First-principles data

## AgZn2GaO4(100) surface [I-42m, tetragonal], 7.2 Å thick layer
HISS results
theoretical direct gap Eg,dir: 2.926 eV

## KIrS2 [P-3m1], (11-20) surface, 14.7 Å film
DFT-HSE06 results
conduction band minimum below the vacuum level: 2.38 eV

## Cd6Te5Se [I222, orthorhombic]
BEEF-vdW results
remark: doubtful: it includes the strain energy of another functional's geometry
ΔEf: -0.34 eV/atom

## La2Zn2In [P4/mbm, tetragonal], neutral La_In center, 30-atom host supercell, chemical potentials taken from the elemental phases
WC results
remark: doubtful: it includes the strain energy of another functional's geometry
formation energy E_f: 1.34 eV

## CrPt2Al [P4/mmm, tetragonal], neutral v_Al center, 32-atom host supercell, chemical potentials taken from the elemental phases
PET-OMat-S (machine-learned potential) results
formation energy E_f: 2.54 eV

## Pd5Zn2Si [Pbam]
DFT-r2SCAN results
ΔEf: -0.61 eV/atom

## Na5HCl4 [R-3m, rhombohedral]
PET-OMat-S+D3(BJ) (machine-learned potential) results
elastic stiffness coefficient c44: 19.21 GPa
Poisson's ratio (Voigt–Reuss–Hill average): 0.232
isotropic aggregate VP: 4.530 km/s
S-wave velocity of the polycrystalline material: 2.675 km/s
θD from the mean sound velocity: 323.6 K

## WPt8 [I4/mmm]
GAM results
D(E) averaged from about 0.4 eV below to about 0.4 eV above EF: 0.864 states/eV per atom

## cubic indium germanate, Re_In center, site fraction 1/8
SevenNet-l3i5+D3(BJ) (machine-learned potential) results
energy of substitution: 4.03 eV

## ZrNbN(100) surface [P4/nmm, tetragonal], 8.2 Å thick layer
DFT-PBEsol results
theoretical band gap: 0.00 eV

## MgCd3Hg4Se8 [C2]
DFT-PBEsol results
hole eff. mass (directional harmonic avg.): 0.667 m_e
energy relative to the composition-weighted average of MgHgSe2 and CdHgSe2 in their C2/c forms: 1.746 meV atom⁻¹

## AuCu2GaTe4 [I-42m, tetragonal], neutral Au_i center, calculated in a cell of 32 atoms
DFT-PBEsol results
D(E) averaged from about 0.4 eV below to about 0.4 eV above EF: 0.454 states/eV per atom